| Compound | Space group | System | Method | Ionisation energy [eV] |
|---|---|---|---|---|
| CdHg4S2Se3 | I-4m2 | (100) surface, 4.3 Å film | TASK | 5.56 |
| RbCl2F(110) | P4/mmm, tetragonal | film thickness 16.8 Å | r2SCAN | 6.45 |